DFT results

O(2×2)/Ru(0001) surface with hcp-site O at 1/4 ML coverage, S atom (bonded to 3 Ru of the surface) of reacted COS (split into CO (on Ru) and S (on Ru)), adsorbate coverage of 0.99 per nm² by r2SCAN ΔSCF on r2SCAN+rVV10 geometries (remark: not checked against measurements; other products may be lower) -> core-level S 2p3/2 binding-energy shift (relative to S bonded to C in gaseous COS, after adding the adsorbate-free surface's work function) -4.10 eV, initial-state part of the S 2p3/2 shift (relative to S bonded to C in gaseous COS, after adding the adsorbate-free surface's work function) 0.27 eV, final-state (screening) part of the S 2p3/2 shift (relative to S bonded to C in gaseous COS, after adding the adsorbate-free surface's work function) -4.37 eV
unpassivated silicon (100) in the p(2×2) tilted-dimer structure, S atom (in C2H5S; bonded to C, and to Si of the surface) of reacted EtSH (split into C2H5S (on Si) and H (on Si)), adsorbate coverage of 0.85 per nm² by HSE06 ΔSCF on r2SCAN+rVV10 geometries (remark: not checked against measurements; other products may be lower) -> core-level S 2p3/2 binding-energy shift (relative to S bonded to H and C in gaseous EtSH) -2.02 eV
bare Cu(111) slab, S atom (bonded to H and C, and to Cu of the surface) of intact adsorbed MeSH, adsorbate coverage of 1.14 per nm² by PBEsol ΔSCF on r2SCAN+rVV10 geometries (remark: not checked against measurements) -> core-level S 2p3/2 binding-energy shift (relative to S bonded to H and C in gaseous MeSH, after adding the adsorbate-free surface's work function) -0.88 eV
bare Ir(111) slab, S atom (bonded to 2 O, and to 2 Ir of the surface) of intact adsorbed SO2, adsorbate coverage of 0.98 per nm² by r2SCAN ΔSCF on r2SCAN+rVV10 geometries (remark: not checked against measurements) -> core-level S 2p3/2 binding-energy shift (relative to S bonded to 2 O in gaseous SO2, after adding the adsorbate-free surface's work function) -4.03 eV, initial-state part of the S 2p3/2 shift (relative to S bonded to 2 O in gaseous SO2, after adding the adsorbate-free surface's work function) 0.30 eV, final-state (screening) part of the S 2p3/2 shift (relative to S bonded to 2 O in gaseous SO2, after adding the adsorbate-free surface's work function) -4.33 eV
bare Mo(110) slab, S atom (in C4H9S; bonded to C, and to 3 Mo of the surface) of reacted BuSH (split into C4H9S (on Mo) and H (on Mo)), adsorbate coverage of 0.89 per nm² by r2SCAN ΔSCF on r2SCAN+rVV10 geometries (remark: not checked against measurements; other products may be lower) -> core-level S 2p3/2 binding-energy shift (relative to S bonded to H and C in gaseous BuSH, after adding the adsorbate-free surface's work function) -1.70 eV, initial-state part of the S 2p3/2 shift (relative to S bonded to H and C in gaseous BuSH, after adding the adsorbate-free surface's work function) 1.88 eV, final-state (screening) part of the S 2p3/2 shift (relative to S bonded to H and C in gaseous BuSH, after adding the adsorbate-free surface's work function) -3.58 eV
bare monoclinic HfO2(001), S atom (in SH; bonded to H, and to Hf of the surface; accepting an H bond from O) of reacted H2S (split into SH (on Hf) and H (on O)), coverage 0.95 per nm² by PBEsol ΔSCF on r2SCAN+rVV10 geometries (remark: not checked against measurements; the surface is metastable, as it has a lower form; other products may be lower) -> core-level S 2p3/2 binding-energy shift (relative to S bonded to 2 H in gaseous H2S) -2.44 eV
bare amorphous InGaZnO4, S atom (bonded to 2 H, and to Ga of the surface; donating an H bond to O) of intact adsorbed H2S, coverage 0.86 per nm² by PBEsol ΔSCF on r2SCAN+rVV10 geometries (remark: not checked against measurements; one small patch, and a learned potential made the glass; at best metastable, as a reacted form is lower) -> core-level S 2p3/2 binding-energy shift (relative to S bonded to 2 H in gaseous H2S) -0.73 eV
dried amorphous SiO2, with strained, exposed Si and 1.4 free OH per nm², S atom (in CH3O3S; bonded to 3 O and C) of reacted MeSO3H (split into CH3O3S (on Si) and H (on O)), coverage 0.69 per nm² by HSE06 ΔSCF on r2SCAN+rVV10 geometries (remark: not checked against measurements; one small patch, and a learned potential made the glass; the surface is metastable, as it has a lower form; other products may be lower) -> core-level S 2p3/2 binding-energy shift (relative to S bonded to 3 O and C in gaseous MeSO3H) 0.05 eV